Calculated properties

## SiSbAsO7 (space group P63), at 10 GPa
rev-vdW-DF2 results
electron effective mass: 0.45 m_e

## Mn2 S1 Se1 (space group #12), +0.8% [001] uniaxial strain
DFT (PBEsol) results
remark: doubtful: the gap is so narrow that the bands may be inverted
electron effective mass: 0.80 m_e